DFT results

GaTe (gallium(II) telluride), 2D slab by r2SCAN -> CBM depth below vacuum 3.70 eV
GaMnNi₂ [I4/mmm], uniaxial strain ∥ [100]: -3% by MACE-MPA-0 (machine-learned potential) -> average volume per atom 12.1 Å³ per atom
Bi₂Zn₃ [Pn3̄m] by SevenNet-0 (machine-learned potential) -> c11 36.65 GPa, c12 37.80 GPa, c44 1.33 GPa
Fe₂Sc₆Sn [Immm] by PBE -> net spin moment 0.03 Bohr magnetons per atom
Al₅NbTi₂ [Pmm2] by r2SCAN -> calculated band gap 0.00 eV
S₄WZr [P6̄m2], cell parameters taken from WMoS₄ by PBE+D3(BJ) -> calculated band gap 0.00 eV
Al₄S₂SeTe [P3m1] by r2SCAN+rVV10 -> directionally averaged hole effective mass (harmonic mean) 0.307 m_e
Ga₂SSe [P3m1] by PBE+D3(BJ) -> average volume per atom 23.0 Å³ per atom